Simulation summary

When a surface Mo atom (bonded to 10 Mo, and to N of the adsorbate; 0.2 Å above the adsorbate-free surface's top heavy atom; one of 3 alike) beside intact adsorbed HfCp(NMe2)3 on pristine molybdenum (110) substrate (coverage 0.89 × 10¹⁴ cm⁻²) is calculated with r²SCAN on r²SCAN+rVV10 geometries, the Q_Bader of Mo (ground state) is 0.17 e, the atoms-in-molecules (AIM) charge on Mo with the core vacancy present and its charge counted is -0.28 e and the CLS_max − CLS_min for Mo 3d5/2 over like atoms (initial state) is 0.09 eV.